Computed values

Q: What does r²SCAN give for Bi on the Ti site (Bi_Ti) in cubic STO (space group Pm3̄m, no. 221) (remark: this charge state isn't settled)?
A: The Bader charge of the Bi atom (defect charge +1) is 2.70 e and the Bader charge of the Bi atom (defect charge -1) is 2.00 e.

Q: What does r²SCAN+rVV10 give for Bi on the Ge site (Bi_Ge) in α-germanium monoselenide (space group Pnma, no. 62)?
A: The Bader charge of the Bi atom (defect charge +1) is 1.09 e and the Bader charge of the Bi atom (defect charge -1) is 0.69 e.